According to r²SCAN, an extra Ir atom in amorphous HfO2 (charge +1, mean over cells) (remark: a learned potential made the glass) has a strain energy of the glass (at the transition state of migration) of 2.80 eV.
According to r2SCAN ΔSCF on HSE06+D3(BJ) geometries, a Hf atom (bonded to 5 O at 2.03 to 2.13 Å; 2.0 Å from the defect's centre; 2.3 Å into the amorphous HfO2 from the interface) at an O vacancy (charge 0; 1.5 Å into the amorphous HfO2 from the interface) in a stack of amorphous HfO2 on single-layer WSe2 (remark: atoms' shifts narrowly missed their lab check; one small model of the interface; the frozen core made Hf's shifts 21% too large in test molecules) has a core-level Hf 4f binding-energy shift (relative to the mean line inside the amorphous HfO2 without the defect) of -0.82 eV.
At the r2SCAN+rVV10//rev-vdW-DF2 level, N2H4 adsorbed on Ru(0001) precovered with 3.1 Me-amd per nm² (1.59 nm² cell, Me-amd: N,N'-dimethylacetamidinate) (remark: the same calculation in rev-vdW-DF2 missed its lab check on clean surfaces) shows an adsorption energy (negative if bound) of -0.88 eV.
At the r2SCAN+rVV10 level, HfCp(NMe2)3 adsorbed on hydroxylated bixbyite In2O3(111), with 3.4 bridging OH per nm² (intact molecule, surface coverage 0.56 nm^-2) (remark: a bond of the surface opens) shows a largest change in C-N bond length on adsorption of 0.028 Å.